clean GaN(10-10) slab, F atom (bonded to B; one of 2 alike) of intact adsorbed BF3, 1.01 nm⁻² coverage by PBEsol ΔSCF on r2SCAN+rVV10 geometries (remark: not checked against measurements; partly dissociated, with a bond stretched by over 18%) => chemical shift ΔEb of the fluorine 1s binding energy relative to fluorine bonded to boron in BF3 vapour -4.29 eV
Cu(CH3C(O)CHC(CH2)O)(P(CH3)3) adsorbed on Al/Cu-terminated θ-CuAl2(101) by rev-vdW-DF2 (remark: this method missed its lab check; some starts fell apart, so it may be short-lived) => E_f [Cu(s)/CH4(g)/H2O(g)/PH3(g)/H2(g) references] 4.40 eV
aminated monoclinic HfO2(001), with 3.8 bridging NH2 and 3.8 bridging OH per nm², then modified (added HCl: 1.9 per nm²), recoil ejection of HfCl from the surface, HfCl incl. shared ligands, outward surface-normal kick, 6 Hf-O, 1 Cl-Hf surface bonds, Hf 3.18 Å below the top atom, 1.06 nm² cell, 0 K by r2SCAN+rVV10 on r2SCAN geometries (remark: not checked against measurements) => energy cost of removing a neutral HfCl group with both fragment and surface held rigid 22.79 eV
hexagonal La2O3, germanium-hydrogen pair (Ge(La)–H(i)), charge +1, spin 1/2, about Cs symmetry, nucleus: La with 7 O at 2.34 to 2.68 Å, 3.46 Å from the atom with the most spin, mean of 2 alike by DD-PBE0 on HSE06 geometries (remark: this charge is never the stable one) => atomic spin population (Voronoi partitioning) 0.005 electrons